Simulation summary

Within DFT-r2SCAN, Y2Au2In in P4/mbm, no. 127 is found to have a volume of 23.4 Å³/atom.
Within PET-MAD-S 1.6 (machine-learned potential), Ba2Sc2O5 in P4/mmm (at 20 GPa) is found to have a volume of 13.7 Å³/atom.
Bi3SbSe2Te4 in Pm, no. 6 ((010)-plane biaxial strain: +2%, cell clamped out of plane) was studied in TM, where its calculated smallest direct gap equals 0.408 eV.
YLuH2O2S2 in Pm, no. 6 (+2.4% isotropic strain within the (001) plane) was studied in DFT-HSE06, where its onset of strong absorption (10 per μm) equals 4.726 eV, its reflectance at 589 nm equals 13.63 %, its refractive index at 589 nm equals 2.171, its extinction coefficient at 589 nm equals 0.000 and its extinction coefficient at 193 nm equals 1.565.
Within DFT-PBEsol, La4Al2O in I4/mmm is found to have a density of states within about 0.2 eV of the Fermi level of 0.960 states/eV per atom, a shear modulus (Hill average) of 13.33 GPa, a Young's modulus (Hill average) of 37.07 GPa, an elastic constant C11 of 113.0 GPa, an elastic constant C12 of 33.88 GPa and an elastic constant C13 of 38.46 GPa.
Within PET-OMat-S (machine-learned potential), Ta2MoGe2Si4 in C222, no. 21 (remark: without LO-TO splitting) is found to have a highest zone-center phonon of 394 cm-1.
Within SevenNet-0 (machine-learned potential), Pt2Ni2Ru3Rh in I4mm, no. 107 (remark: without LO-TO splitting) is found to have a highest zone-center phonon of 216 cm-1.
Rh3ReAs4 in Pm, no. 6 (+2% isotropic strain within the (001) plane) was studied in DFT-PBEsol, where its density of states within about 0.2 eV of the Fermi level equals 0.577 states/eV per atom, its energy relative to the unstrained cell equals 9.903 meV/atom and its mean in-plane stress, positive in tension equals 4.894 GPa.
Within DFT-HSE06, SiO2 in P21, no. 4 (applied [100]–[010] shear of +4.5%) is found to have an electron effective mass of 0.56 m_e. In experiments on SiO2 (amorphous), the electron mass is 0.5 m_e (film, tunnelling effective mass, thermally grown thin oxide, Fowler-Nordheim tunnelling).
Within DFT-r2SCAN, Pb2SnBeTe4 in C2/m, no. 12 is found to have a calculated band gap of 0.00 eV.
Within r2SCAN+D3(BJ), Ti2Pt3S4Se6 in P3m1, no. 156 is found to have a lattice constant a of 3.603 Å, a lattice constant c of 27.68 Å, a density of 6.846 g/cm³, a mean distance to the nearest neighbour of 2.472 Å, a shortest distance from Se to its first shell of neighbours of 2.481 Å and a longest distance from Se to its first shell of neighbours of 2.588 Å.
Within PET-MAD-S 1.6 (machine-learned potential), Ni3N in P6322, no. 182 is found to have a volume of 9.6 Å³/atom.
Within PET-OMAD-S (machine-learned potential), Zr3Rh2Ga4 in P-6, no. 174 (4 GPa) is found to have a volume of 16.4 Å³/atom.
C6H16O4P2 in P-1 was studied in DFT (LDA), where its electron effective mass equals 1.06 m_e.
Within DFT (LDA), Hf2TiVO8 in Pmm2, no. 25 (uniaxial strain ∥ [010]: +1.6%) is found to have a density of states within about 0.4 eV of the Fermi level of 0.256 states/eV per atom, a spin polarisation near the Fermi level of 78.35 % and a largest spin moment on one atom of 0.858 μB.
ordered Ta1.5Nb0.5O5 in Cm, no. 8 (8 GPa) was studied in evGW0@r2SCAN (remark: doubtful: the cell's symmetry or starting geometry may have kept it from a lower structure), where its calculated band gap equals 4.24 eV.
V6MnCo in Cmmm, no. 65 (ordered Cmmm structure) was studied in SOGGA (remark: doubtful: it includes the strain energy of another functional's geometry), where its energy relative to the P4/mmm order equals 0.026 meV/atom.
Within HSE06+D3, C6H12S2 in P-1, no. 2 (1.5 GPa) is found to have a calculated band gap of 3.30 eV.
Within SevenNet-0 (machine-learned potential), ZrSnSi2O8 in I-4, no. 82 (-1.5% isotropic strain within the (001) plane) is found to have a volume of 10.0 Å³/atom.
VHfS2Se2 in P-3m1, no. 164 was studied in DFT-HSE06, where its magnetic moment equals 0.17 μB/atom.
Within MACE-MPA-0+D3(BJ) (machine-learned potential), Na3Ba3As2Bi in P-62m, no. 189 is found to have a shear modulus (Hill average) of 19.01 GPa, a Young's modulus (Hill average) of 45.96 GPa, an elastic constant C11 of 42.96 GPa, an elastic constant C12 of 11.49 GPa, an elastic constant C13 of 17.85 GPa and an elastic constant C33 of 62.57 GPa.
Within DFT-PBEsol, Hf5Sb4 in P63/mcm, no. 193 is found to have a density of states within about 0.4 eV of the Fermi level of 0.555 states/eV per atom, a shear modulus (Hill average) of 53.92 GPa, a Young's modulus (Hill average) of 140.9 GPa, an elastic constant C11 of 194.9 GPa, an elastic constant C12 of 102.4 GPa and an elastic constant C13 of 68.54 GPa.
TiTaCo6 in Fm-3m, no. 225 was studied in DFT-r2SCAN, where its bulk modulus equals 252 GPa.
Within rVV10, TlCrO2Cl2 in Pmm2, no. 25 (collinear AFM, moments changing sign from one (100) plane to the next) is found to have a largest spin moment on one atom of 2.455 μB and an energy relative to the ferromagnetic start of -15.69 meV per Cr atom.
NbMoCo3Al3 in Pmm2, no. 25 was studied in DFT-r2SCAN, where its volume equals 13.7 Å³/atom.
LiTlTiF6 in P312, no. 149 ((0001)-plane biaxial strain: +3%, cell clamped out of plane) was studied in HSE06+BSE, where its binding energy of the lowest direct exciton equals 2.516 eV, its energy of the lowest bright exciton equals 3.610 eV and its refractive index at 589 nm with excitons equals 1.741.
Within DFT-PBEsol, wurtzite ZnPo is found to have an elastic Debye temperature of 164.1 K.
Within r2SCAN+D3(BJ), ordered ZrS0.2Se1.8 in P3m1, no. 156 is found to have a bulk modulus of 35 GPa.
Ti2Ta5 in R-3m, no. 166 was studied in r2SCAN-L, where its density of states within about 0.2 eV of the Fermi level equals 1.684 states/eV per atom.
Within rev-vdW-DF2, TaW2S6 in Cm, no. 8 (uniaxial strain ∥ [010]: -0.8%) is found to have a density of states within about 0.2 eV of the Fermi level of 0.330 states/eV per atom, an energy relative to the unstrained cell of 0.849 meV/atom and a uniaxial stress, positive in tension of -1.729 GPa.
Within DFT (LDA), Fe3Co4Ni5 in P4/mmm, no. 123 is found to have a calculated band gap of 0.00 eV.
Cs3Au2I in P4/mmm, no. 123 was studied in MACE-MPA-0+D3(BJ) (machine-learned potential), where its volume equals 40.5 Å³/atom.